Computed values

Calculations on an O atom (bonded to 3 In and 1 Ga; 3.30 Å from the defect) at an O vacancy (charge 0; the missing O was bonded to 1 In and 2 Ga; nearest metals Ga at 1.5 Å, In at 1.6 Å, Ga at 2.6 Å, Ga at 3.3 Å and In at 3.4 Å) in a-InGaO (In:Ga = 1:1) with HSE06 on r²SCAN geometries (remark: such values missed their lab check; a learned potential made the glass) yield a NQCC C_Q for ¹⁷O of -3.61 MHz.
With HSE06 on r²SCAN geometries, we obtain for an O atom (bonded to 1 In and 2 Ga at 1.80 to 2.34 Å) in a-InGaO (In:Ga = 1:5) (defect-free, melt-quenched sample 3) (remark: such values missed their lab check; a learned potential made the glass) a NQCC C_Q for ¹⁷O of 6.41 MHz.
Calculations on an O atom (bonded to 3 In and 1 Zn; to 3 In without the defect; 2.84 Å from the defect) at an O vacancy with one H 4.2 Å away (charge -1; as H on metal; the missing O was bonded to 2 In and 2 Zn; the metals nearest to the vacant site are In at 1.6 Å, Zn at 2.0 Å, Zn at 2.5 Å, In at 3.1 Å and Zn at 3.3 Å) in a-InZnO (In:Zn = 1:2) with r2SCAN (remark: such values missed their lab check; a learned potential made the glass; it may ionize in a larger cell; metals trap two of the electrons, and in HSE06 such forms are almost never as stable as charge +1) yield a NQCC C_Q for ¹⁷O of -2.35 MHz and a ηQ of 0.88.
With HSE06 on r²SCAN geometries, we obtain for an O atom (bonded to 2 In and 1 Ga; 3.99 Å from the defect) at an O vacancy holding one H (charge +1; as H on metal; the missing O was bonded to 4 In; nearest metals In at 2.2 Å, In at 2.2 Å, In at 2.5 Å, In at 2.6 Å and Ga at 3.6 Å) in a-InGaO (In:Ga = 2:1) (remark: such values missed their lab check; a learned potential made the glass) a NQCC C_Q for ¹⁷O of 6.02 MHz.